Simulation summary

Crystal	Space group	Method	Formation enthalpy [eV/atom]
Ag1 Pd2 Sn1	Fm-3m, #225	r2SCAN	-0.38